Calculated properties

CSi [P63mc], Si knock-on, 4H, one of the symmetry-inequivalent sites, CN = 4 (C), 192-atom box, 0 K, E_PKA = 22.6 eV, directed toward a NN ~3° off the bond line, 3° to the closest NN direction, 109° to c, impact parameter b = 0.1 Å for C at 1.9 Å downrange, single run by r2SCAN molecular dynamics => displacement of the primary knock-on atom from its lattice site at 413.35 fs 0.20 Å